Calculated properties

| compound | space group | theory | result |
|---|---|---|---|
| AcBiOSe$_2$ | P4/nmm | r2SCAN+rVV10 | V$_{zz}$(Bi) -50.3 ×10²¹ V/m²; electric field gradient asymmetry η at the bismuth nucleus 0.00; Bi NQCC (absolute value) 513 MHz; highest pure quadrupole resonance frequency of bismuth 85.5 MHz; V$_{zz}$(Ac) 23.9 ×10²¹ V/m²; electric field gradient asymmetry η at the actinium nucleus 0.00 |
| Ni6Zn2B | Fm-3m | DFT-r2SCAN | V$_{zz}$(Ni) 0.09 ×10²¹ V/m²; electric field gradient asymmetry η at the nickel nucleus 0.00; Ni NQCC (absolute value) 0.341 MHz; highest pure quadrupole resonance frequency of nickel 0.170 MHz; V$_{zz}$(Zn) 0.00 ×10²¹ V/m²; V$_{zz}$(B) 0.00 ×10²¹ V/m² |
| Sn4BiSbTe2 | P2/m | r2SCAN+rVV10 | V$_{zz}$(Bi) 6.25 ×10²¹ V/m²; electric field gradient asymmetry η at the bismuth nucleus 0.34; Bi NQCC (absolute value) 63.7 MHz; highest pure quadrupole resonance frequency of bismuth 10.5 MHz; V$_{zz}$(Sb) 3.13 ×10²¹ V/m²; electric field gradient asymmetry η at the antimony nucleus 0.46 |
| La$_5$In$_4$Ge | P4/mmm | DFT-r2SCAN | V$_{zz}$(Ge) 10.9 ×10²¹ V/m²; electric field gradient asymmetry η at the germanium nucleus 0.00; Ge NQCC (absolute value) 51.9 MHz; highest pure quadrupole resonance frequency of germanium 8.65 MHz |
| Lu$_2$Mo$_3$O$_{12}$ | C2/c | DFT-r2SCAN | V$_{zz}$(Lu) -2.55 ×10²¹ V/m²; electric field gradient asymmetry η at the lutetium nucleus 0.42; Lu NQCC (absolute value) 215 MHz; highest pure quadrupole resonance frequency of lutetium 45.3 MHz |
| FeCuGe | P4/nmm | DFT-r2SCAN | V$_{zz}$(Ge) -6.66 ×10²¹ V/m²; electric field gradient asymmetry η at the germanium nucleus 0.00; Ge NQCC (absolute value) 31.6 MHz; highest pure quadrupole resonance frequency of germanium 5.26 MHz |
| Sn$_6$AsTe$_3$Se$_2$ | C2/m | r2SCAN+rVV10 | V$_{zz}$(As) -2.14 ×10²¹ V/m²; electric field gradient asymmetry η at the arsenic nucleus 0.12; As NQCC (absolute value) 16.1 MHz; highest pure quadrupole resonance frequency of arsenic 8.06 MHz; V$_{zz}$(Se) -3.61 ×10²¹ V/m²; electric field gradient asymmetry η at the selenium nucleus 0.22 |
| CaAg$_2$Zn$_4$ | I4/mmm | DFT-r2SCAN | V$_{zz}$(Ag) -3.72 ×10²¹ V/m²; electric field gradient asymmetry η at the silver nucleus 0.00; V$_{zz}$(Zn) -2.24 ×10²¹ V/m²; electric field gradient asymmetry η at the zinc nucleus 0.18; Zn NQCC (absolute value) 6.60 MHz; highest pure quadrupole resonance frequency of zinc 1.97 MHz |
| La$_2$MgRuO$_6$ | R$\bar{3}$ | DFT-r2SCAN | V$_{zz}$(La) 9.01 ×10²¹ V/m²; electric field gradient asymmetry η at the lanthanum nucleus 0.00; La NQCC (absolute value) 44.9 MHz; highest pure quadrupole resonance frequency of lanthanum 9.62 MHz; V$_{zz}$(Mg) 0.45 ×10²¹ V/m²; electric field gradient asymmetry η at the magnesium nucleus 0.00 |
| BaZrSi$_2$O$_7$ | C2 | DFT-r2SCAN | V$_{zz}$(Ba) 19.7 ×10²¹ V/m²; electric field gradient asymmetry η at the barium nucleus 0.73; Ba NQCC (absolute value) 112 MHz; highest pure quadrupole resonance frequency of barium 61.0 MHz; V$_{zz}$(Zr) -6.82 ×10²¹ V/m²; electric field gradient asymmetry η at the zirconium nucleus 0.09 |
| Y$_2$InN | P6$_3$/mmc | DFT-r2SCAN | V$_{zz}$(N) 0.20 ×10²¹ V/m²; electric field gradient asymmetry η at the nitrogen nucleus 0.00; N NQCC (absolute value) 0.097 MHz; highest pure quadrupole resonance frequency of nitrogen 0.072 MHz |
| popovite (Cu$_5$O$_2$(AsO$_4$)$_2$) | - | DFT-r2SCAN | V$_{zz}$(As) -2.43 ×10²¹ V/m²; electric field gradient asymmetry η at the arsenic nucleus 0.12; As NQCC (absolute value) 18.3 MHz; highest pure quadrupole resonance frequency of arsenic 9.17 MHz |
| SrPdGa$_3$ | Cmcm | DFT-r2SCAN | V$_{zz}$(Sr) -1.68 ×10²¹ V/m²; electric field gradient asymmetry η at the strontium nucleus 0.42; Sr NQCC (absolute value) 12.4 MHz; highest pure quadrupole resonance frequency of strontium 2.03 MHz |
| La$_6$SnAs$_4$ | Cmcm | r2SCAN+rVV10 | V$_{zz}$(Sn) -8.38 ×10²¹ V/m²; electric field gradient asymmetry η at the tin nucleus 0.48 |
| RhCuZn$_6$ | Pmm2 | DFT-r2SCAN | V$_{zz}$(Rh) -1.60 ×10²¹ V/m²; electric field gradient asymmetry η at the rhodium nucleus 0.93; V$_{zz}$(Cu) 1.22 ×10²¹ V/m²; electric field gradient asymmetry η at the copper nucleus 0.79; Cu NQCC (absolute value) 6.49 MHz; highest pure quadrupole resonance frequency of copper 3.56 MHz |
| Ce2EuS2F4 | I4/mmm | DFT-r2SCAN | V$_{zz}$(Eu) -2.59 ×10²¹ V/m²; electric field gradient asymmetry η at the europium nucleus 0.20; Eu NQCC (absolute value) 56.6 MHz; highest pure quadrupole resonance frequency of europium 16.8 MHz; V$_{zz}$(S) -2.39 ×10²¹ V/m²; electric field gradient asymmetry η at the sulfur nucleus 0.11 |
| PbHSe | P21/c | r2SCAN+rVV10 | V$_{zz}$(Pb) -18.3 ×10²¹ V/m²; electric field gradient asymmetry η at the lead nucleus 0.03; V$_{zz}$(H) 3.07 ×10²¹ V/m²; electric field gradient asymmetry η at the hydrogen nucleus 0.01; H NQCC (absolute value) 0.212 MHz; highest pure quadrupole resonance frequency of hydrogen 0.160 MHz |
| Sc$_3$RuSi$_3$ | C2/m | DFT-r2SCAN | V$_{zz}$(Ru) -3.17 ×10²¹ V/m²; electric field gradient asymmetry η at the ruthenium nucleus 0.69; Ru NQCC (absolute value) 35.2 MHz; highest pure quadrupole resonance frequency of ruthenium 9.81 MHz |
| CuMg$_{30}$ZnO$_{32}$ | P4/mmm | r2SCAN+U | V$_{zz}$(Cu) 25.6 ×10²¹ V/m²; electric field gradient asymmetry η at the copper nucleus 0.00; Cu NQCC (absolute value) 136 MHz; highest pure quadrupole resonance frequency of copper 68.0 MHz; V$_{zz}$(Zn) 4.29 ×10²¹ V/m²; electric field gradient asymmetry η at the zinc nucleus 0.00 |
| ordered Ba$_{1.5}$Sr$_{0.5}$AmIrO$_6$ | P$\bar{4}$ | DFT-r2SCAN | V$_{zz}$(Sr) -3.70 ×10²¹ V/m²; electric field gradient asymmetry η at the strontium nucleus 0.00; Sr NQCC (absolute value) 27.3 MHz; highest pure quadrupole resonance frequency of strontium 4.55 MHz |
| Sr$_3$Pd$_2$Al$_2$ | Pbcm | DFT-r2SCAN | V$_{zz}$(Pd) 10.5 ×10²¹ V/m²; electric field gradient asymmetry η at the palladium nucleus 0.81; Pd NQCC (absolute value) 167 MHz; highest pure quadrupole resonance frequency of palladium 45.6 MHz |
| CaNiPtGe$_2$ | I$\bar{4}$m2 | DFT-r2SCAN | V$_{zz}$(Ca) -0.87 ×10²¹ V/m²; electric field gradient asymmetry η at the calcium nucleus 0.00; Ca NQCC (absolute value) 0.855 MHz; highest pure quadrupole resonance frequency of calcium 0.183 MHz; V$_{zz}$(Ni) 0.90 ×10²¹ V/m²; electric field gradient asymmetry η at the nickel nucleus 0.00 |
| NaBa$_3$TaS$_6$ | R$\bar{3}$c | r2SCAN+rVV10 | V$_{zz}$(S) 2.62 ×10²¹ V/m²; electric field gradient asymmetry η at the sulfur nucleus 0.39; S NQCC (absolute value) 4.39 MHz; highest pure quadrupole resonance frequency of sulfur 2.25 MHz |
| BiInMoO$_6$ | P$\bar{3}$1c | DFT-r2SCAN | V$_{zz}$(Bi) -2.09 ×10²¹ V/m²; electric field gradient asymmetry η at the bismuth nucleus 0.00; Bi NQCC (absolute value) 21.4 MHz; highest pure quadrupole resonance frequency of bismuth 3.56 MHz; V$_{zz}$(In) 4.76 ×10²¹ V/m²; electric field gradient asymmetry η at the indium nucleus 0.00 |
| Mg$_3$Ag$_6$Ga$_2$ | C2/m | DFT-r2SCAN | V$_{zz}$(Ga) 5.59 ×10²¹ V/m²; electric field gradient asymmetry η at the gallium nucleus 0.41; Ga NQCC (absolute value) 23.1 MHz; highest pure quadrupole resonance frequency of gallium 11.9 MHz |
| Ba$_2$FeAs$_2$ | Ibam | r2SCAN+rVV10 | V$_{zz}$(Ba) -4.70 ×10²¹ V/m²; electric field gradient asymmetry η at the barium nucleus 0.00; Ba NQCC (absolute value) 26.8 MHz; highest pure quadrupole resonance frequency of barium 13.4 MHz; V$_{zz}$(Fe) 1.30 ×10²¹ V/m²; electric field gradient asymmetry η at the iron nucleus 0.23 |
| ScPd$_2$Au$_6$ | C2/m | DFT-r2SCAN | V$_{zz}$(Sc) 0.81 ×10²¹ V/m²; electric field gradient asymmetry η at the scandium nucleus 0.61; Sc NQCC (absolute value) 4.29 MHz; highest pure quadrupole resonance frequency of scandium 0.883 MHz; V$_{zz}$(Pd) -4.17 ×10²¹ V/m²; electric field gradient asymmetry η at the palladium nucleus 0.21 |
| ordered Ba$_{0.5}$Sr$_{0.5}$Ag$_2$ | Immm | DFT-r2SCAN | V$_{zz}$(Ba) -1.27 ×10²¹ V/m²; electric field gradient asymmetry η at the barium nucleus 0.29; Ba NQCC (absolute value) 7.25 MHz; highest pure quadrupole resonance frequency of barium 3.68 MHz; V$_{zz}$(Sr) 0.41 ×10²¹ V/m²; electric field gradient asymmetry η at the strontium nucleus 0.72 |
| RbHg5Cl11 | C2/m | r2SCAN+rVV10 | V$_{zz}$(Rb) -3.46 ×10²¹ V/m²; electric field gradient asymmetry η at the rubidium nucleus 0.59; Rb NQCC (absolute value) 11.2 MHz; highest pure quadrupole resonance frequency of rubidium 5.90 MHz |
| Ca$_3$Al$_2$P$_4$ | Pnnm | DFT-r2SCAN | V$_{zz}$(Al) -0.77 ×10²¹ V/m²; electric field gradient asymmetry η at the aluminum nucleus 0.67; Al NQCC (absolute value) 2.74 MHz; highest pure quadrupole resonance frequency of aluminum 0.765 MHz |
| RbNa3Tl2I6 | C2/m | r2SCAN+rVV10 | V$_{zz}$(Rb) -1.89 ×10²¹ V/m²; electric field gradient asymmetry η at the rubidium nucleus 0.27; Rb NQCC (absolute value) 6.09 MHz; highest pure quadrupole resonance frequency of rubidium 3.08 MHz; V$_{zz}$(Tl) -3.11 ×10²¹ V/m²; electric field gradient asymmetry η at the thallium nucleus 0.08 |
| RbAg$_2$ZnF$_5$ | Immm | DFT-r2SCAN | V$_{zz}$(Zn) -0.94 ×10²¹ V/m²; electric field gradient asymmetry η at the zinc nucleus 0.21; Zn NQCC (absolute value) 2.77 MHz; highest pure quadrupole resonance frequency of zinc 0.822 MHz |